First-principles data

Ta2Si in I4/mcm, free-standing 0.65 nm diameter [110] nanowire, 18 atoms per repeat, as Ta12Si6
functional: RPBE on rescaled r2SCAN geometries
remark: this method missed its lab check on elements' work functions; counted from a Fermi level inside its gap
workfunction ϕ: 3.73 eV

tetragonal tungsten nitride W2N in I41/amd, isolated 1.18 nm thick (001) slab, 18 atomic layers, both faces W-terminated and cut 0.14 Å above the next N layer
functional: RPBE on rescaled r2SCAN geometries
remark: this method missed its lab check on elements' work functions
workfunction ϕ: 3.85 eV

initially bare Rh(111), after adsorbing 16.1 Cl per nm², 0.75 nm² cell
functional: rev-vdW-DF2//r2SCAN+rVV10
remark: a rebuilt layer, which a real surface needn't reach; r2SCAN+rVV10 missed its lab check on level shifts; r2SCAN+rVV10's magnetism here may be an artefact
electronic work function: 7.05 eV
change in work function from the unmodified surface: 1.61 eV

cubic intermetallic ScAl in Pm-3m, isolated 1.19 nm thick (110) slab, 5 atomic layers
functional: PBEsol on rescaled r2SCAN geometries
remark: this method missed its lab check on elements' work functions
workfunction ϕ: 3.81 eV

adlayer of Cp on Si/Ti-terminated C54-TiSi2(131) (axes a < b < c), 1.84 nm² cell
functional: rev-vdW-DF2
WF at 2.2 per nm²: 4.15 eV
adsorbate Bader charge, averaged over the adlayer, at 2.2 adsorbates/nm²: -0.50 e
WF at 2.7 per nm²: 4.21 eV
adsorbate Bader charge, averaged over the adlayer, at 2.7 adsorbates/nm²: -0.51 e
WF at 3.3 per nm²: 4.14 eV
adsorbate Bader charge, averaged over the adlayer, at 3.3 adsorbates/nm²: -0.54 e

bare Mo(100) following bromine adsorption, 15.2 × 10¹⁴ cm⁻² Br added, 0.79 nm² cell
functional: RPBE//r2SCAN+rVV10
remark: a rebuilt layer, which a real surface needn't reach; its electronic state is in doubt; r2SCAN+rVV10 missed its lab check on level shifts; r2SCAN+rVV10's magnetism here may be an artefact
electronic work function: 5.52 eV
change in work function from the unmodified surface: 1.61 eV

cubic intermetallic PtAl in P213, isolated 1.22 nm thick (100) slab, 10 atomic layers, both faces Al/Pt-terminated and cut 0.92 Å above the next Al/Pt layer, with 4.2 H atoms/nm² adsorbed in an ordered layer on the top face
functional: RPBE on rescaled r2SCAN geometries
remark: this method missed its lab check on elements' work functions
mean work function φ (upper and lower surfaces): 4.56 eV

TaN in P-6m2, free-standing 1.3 nm thick (0001) film, 9 atomic layers, both faces Ta-terminated, with 6.7 Cl atoms/nm² adsorbed in an ordered layer on the top face
functional: RPBE on rescaled r2SCAN geometries
remark: this method missed its lab check on elements' work functions
mean work function φ (upper and lower surfaces): 4.46 eV

bare Nb(110) following bromine adsorption, 4.3 × 10¹⁴ cm⁻² Br added, 0.92 nm² cell
functional: r2SCAN+rVV10
remark: this method missed its lab check on level shifts
electronic work function: 4.17 eV
change in work function from the unmodified surface: -0.52 eV

(2×2) fcc-hollow O adlayer (0.25 ML) on Ir(111) with a further 7.9 F per nm² adsorbed, 1.02 nm² cell
functional: rev-vdW-DF2//r2SCAN+rVV10
remark: a rebuilt layer, which a real surface needn't reach; r2SCAN+rVV10 missed its lab check on level shifts
electronic work function: 7.91 eV
change in work function from the unmodified surface: 2.06 eV

single Na adatom on free-standing pristine graphene under 4% biaxial tensile strain, where it lands, in a periodic sheet of 72 atoms
functional: r2SCAN+rVV10
work function on the adatom side of the sheet: 2.97 eV

orthorhombic zirconium silicide ZrSi2 in Cmcm, isolated 1.73 nm thick (010) slab, 11 atomic layers, both faces Si-terminated and cut 2.14 Å above the next Zr layer
functional: r2SCAN
remark: this method missed its lab check on elements' work functions
workfunction ϕ: 5.39 eV